Simulation summary

perovskite-phase SrTiO3 with Ba occupying 3 of the Sr sites in 4 formula units, lowest-energy configuration found, zero stress, space group Pm, pseudocubic axes with a ≤ b ≤ c
functional: r2SCAN+rVV10
remark: not checked against measurements; a lower form of the perovskite cell exists; omits the quantum motion that keeps real SrTiO3 non-polar; includes local shifts around the defects
mean polar displacement Δ_Ti along a: 0.085 Å
mean polar displacement Δ_Ti along b: 0.096 Å
average polar displacement of Ti along c: 0.096 Å

fluorinated bixbyite In2O3(111) with 3.4 F/nm², reaction In* + 3 F* + 2 Hacac(g) → In vacancy + InF(acac)2(g) + 2 HF(g) at a top In atom (originally bonded to 3 O and 3 F), 1.78 nm² surface cell
functional: HSE06-D3(BJ)//r2SCAN+rVV10
remark: r2SCAN+rVV10 missed its lab check on which materials etch
overall reaction energy, normalized per atom removed: 4.87 eV

p(2×2) asymmetric-dimer reconstruction of clean Si(100), Cl atom (bonded to Si of the surface) of reacted ClF3 (split into Cl (on Si) and 3 × F (on Si)), at a coverage of 0.85/nm²
functional: PBEsol ΔSCF on r2SCAN+rVV10 geometries
remark: not checked against measurements; other products may be lower
Cl 2p3/2 XPS peak shift in binding energy, referenced to Cl with 3 bonded F neighbours in ClF3 vapour: -8.68 eV

the gas-phase reaction GeMe3(GeH3) → GeMe3 + GeH3
functional: ωB97M(2)//PBE0-D3(BJ)
BDE at 298 K: 299.8 kJ mol⁻¹

initially clean Cu(111) with 4.6 Br atoms added per nm², recoil ejection of Br from the surface, Br knocked outward at 0° to the surface normal, starting 0.01 Å below the highest atom, 3 Br-Cu bonds to the substrate, 0.66 nm² supercell at 0 K
functional: r2SCAN meta-GGA
mean length of its Br-Cu bonds to the surface (before the kick): 2.51 Å
q_Bader of the kicked Br (before the kick): -0.42 e
pre-recoil average Bader net charge of the copper atoms bonded to it: 0.11 e

the aqueous equilibrium [Fe(C2HO4)(H2O)5]²⁺ ⇌ [Fe(C2O4)(H2O)4]⁺ + H2O + H⁺, ligand, in any protonation state: oxalate
functional: LC-ωPBE-D3(BJ)/SMD//B3LYP-D4 with no outer waters and a literature proton hydration energy
remark: the same calculation in ωB97M-V/SMD missed its lab check; the method's mean absolute error on like measurements is 4.1 log units
acid dissociation exponent at 25 °C: -9.9

W in Im-3m, #229, W-site Hf at the energy barrier top for 1/2[11-1] shear on (112)
functional: r2SCAN meta-GGA
remark: not checked against measurements
ΔE_seg (site adjacent to the fault plane, nearest position, negative = segregation favored): -0.242 eV

In-Ga-Zn oxide (amorphous, 5:1:3 metal atomic ratio), O atom (bonded to 2 In and 2 Zn; 3.61 Å from the defect) at interstitial H (charge +1; as a hydroxyl; nearest metals Zn at 2.6 Å, In at 2.8 Å, Zn at 2.8 Å, In at 2.9 Å and Ga at 3.0 Å)
functional: LAK on r2SCAN geometries
remark: such values missed their lab check; a learned potential made the glass; includes a lasting rearrangement of the glass
NQCC C_Q for ¹⁷O: -2.53 MHz

zinc blende Ge0.5Si0.5 in F-43m, #216, Fe in an interstitial position, chemically ordered model, uncharged defects at 1E20/cm³, 2 unpaired e⁻ per defect
functional: HSE06 (partly with r2SCAN force constants) + T-matrix and Boltzmann transport
remark: the same calculation in r2SCAN missed its lab check; leaves out scattering by the defect's spin or reorientation; from a small supercell, whose images affect the defect strongly; the real, disordered material conducts heat much less well
average phonon-defect scattering rate at 0.5 THz: 0.0071 ns⁻¹
average phonon-defect scattering rate at 1 THz: 0.13 ns⁻¹
average phonon-defect scattering rate at 1.5 THz: 0.88 ns⁻¹
average phonon-defect scattering rate at 2 THz: 4.2 ns⁻¹
average phonon-defect scattering rate at 3 THz: 34 ns⁻¹
average phonon-defect scattering rate at 4 THz: 36 ns⁻¹

Ta in Im-3m, in biaxial tension in (111), equal strains in the plane, free along its normal
functional: r2SCAN meta-GGA
remark: not checked against measurements; in r2SCAN an instability sets in before the peak
theoretical biaxial strength at the first true-stress peak: 35.5 GPa
biaxial engineering strain at peak stress: 26 %
ideal-strength-to-biaxial-modulus ratio: 0.120

non-crystalline InGaZnO4 formed by cooling at 3 kelvin per picosecond, Ga atom (bonded to 5 O; 3.48 Å from the defect) at an O vacancy (charge +2; the missing O was bonded to 1 In, 2 Ga and 1 Zn; nearest metals In at 2.2 Å, Zn at 2.4 Å, Ga at 2.5 Å, Ga at 2.8 Å and In at 3.1 Å)
functional: r2SCAN meta-GGA
remark: not checked against measurements; a learned potential made the glass; without the cell's charged background, about 0.2 eV higher per unit of positive charge; with the core hole its sign may differ
initial-state contribution to the Ga 1s binding energy shift from the average over Ga atoms in the defect-free film: 0.37 eV
initial-state chemical shift of the Ga 1s XPS binding energy from the same atom's defect-free value: 0.11 eV

anatase-type TiO2 with Ti-site co-doping by 1 Ga and 1 Sb per 8 formula units, stress-free P-42m cell, most stable atomic arrangement found
functional: HSE06 on r2SCAN+rVV10 geometries
remark: not checked against measurements
calculated band-gap energy: 3.83 eV